First-principles data

1. CsRbLi$_{4}$I$_{6}$ (C2/m): SOGGA effective mass of electrons 0.31 m0